Compound & Symmetry & Case & Method & Remark & Result \\
\hline
zinc-blende SiGe & F-43m & Re substituting for Si, 1 in 27 & DFT-r2SCAN & - & substitution energy 3.2 eV \\
tetragonal MgIn8 & I4/mmm, #139 & (001) surface, 4.9 Å thin film & WC & - & E_vac − EF 4.2 eV \\
rhombohedral V3C2 & R-3c, #167 & (0001) surface, 6.8 Å thin film & DFT-r2SCAN & - & E_vac − EF 5.4 eV \\
tetragonal Ag5InSn & P4/mmm, #123 & neutral Va_In, 28-atom simulation cell & DFT (LDA) & doubtful & electronic density of states near the Fermi level (within about 0.4 eV) 0.365 states/eV per atom \\
tetragonal Sr2BiF2 & I4/mmm, #139 & - & DFT-HSE06 & - & calculated bandgap 0.0 eV \\
cubic Mn3CoSi & P2_13, #198 & - & DFT (LDA) & - & calculated bandgap 0.0 eV \\
InSeF & C2/m & sheet, 2 layers & DFT (LDA) & - & cleavage energy 0.2 J m-2 \\
Sr3RuO6 & R-3 & neutral O vacancy (site 2 of 2), 40-atom cell & DFT-r2SCAN & - & maximum host-atom displacement 0.208 Å \\
BaNiF4 & Cmc21 & (010) surface, 21.6 Å film & DFT-r2SCAN & - & EA 4.0 eV \\
tetragonal CeAu4Zn2 & I4/mmm, #139 & - & PBEsol+SOC & - & net spin moment 0.1 Bohr magnetons per atom \\
hexagonal CeIrAlH2 & P6_3/mmc, #194 & F_H, 1-in-12 replacement & SevenNet-0 (machine-learned potential) & - & substitution energy -2.6 eV \\
tetragonal MgLaYAg & P4mm, #99 & (110) surface, 5.3 Å thin film & DFT-r2SCAN & - & E_vac − EF 3.6 eV \\
orthorhombic ordered Zn0.75Cd0.25Se & Amm2, #38 & - & B1WC & doubtful: it includes the strain energy of another functional's geometry & ΔH_mix relative to ZnSe (P42/mnm) and CdSe (P42/mnm) 14.29 meV/atom \\
cubic V2WFe & Fm-3m, #225 & Ti_V, 1-in-16 replacement & DFT-r2SCAN & - & substitution energy -0.1 eV \\
monoclinic Pd5Au2Zn2 & C2/m, #12 & (010) surface, 4.0 Å thin film & DFT-r2SCAN & - & surface formation energy 1.5 J m-2 \\
trigonal K2Pb2Ge2O7 & P-3, #147 & - & HISS & - & calculated largest spacing between adjacent energy levels near the Fermi level 4.614 eV; calculated highest occupied to lowest unoccupied eigenvalue gap 4.614 eV \\
orthorhombic Ba2SnBi2 & Immm, #71 & (001) surface, 10.2 Å thin film & r2SCAN+SOC & - & electronic density of states near the Fermi level (within about 0.2 eV) 0.632 states/eV per atom \\
monoclinic LaScNiS3 & P2_1/m, #11 & - & PET-OMat-S (machine-learned potential) & without LO-TO splitting & highest-frequency Γ mode without LO–TO splitting 328 cm^-1 \\
rhombohedral Sc2BiS & R-3m, #166 & Se_S, 1-in-7 replacement & DFT-r2SCAN & - & electronic density of states near the Fermi level (within about 0.4 eV) 0.480 states/eV per atom \\
tetragonal MgAu6 & P4/mmm, #123 & In_Au (8-fold site), 1-in-24 replacement & HISS & - & electronic density of states near the Fermi level (within about 0.4 eV) 0.245 states/eV per atom \\
orthorhombic SrHfO3 & Pnma, #62 & Mn_Hf, 1-in-8 replacement & MS0 & - & net spin magnetic moment per cell 3 μB; largest atomic spin magnetic moment 2.726 μB \\
tetragonal ZrW4Mo5 & P4/mmm, #123 & (101) surface, 12.4 Å thin film & rev-vdW-DF2 & doubtful: it includes the strain energy of another functional's geometry & surface formation energy 3.6 J m-2 \\
orthorhombic Cs3Ag2Cl3Br2 & Fmmm, #69 & Se_Cl (next to 6 Cs), 1-in-9 replacement & vdW-DF2 & doubtful: it includes the strain energy of another functional's geometry & substitution energy 3.0 eV \\
MgSbSe2Br & - & film with its surfaces parallel to the (110) planes, ca. 11 Å thick, in the ordered crystal's own setting, outermost Br sites occupied by Cl & HISS+SOC & - & calculated bandgap 2.5 eV \\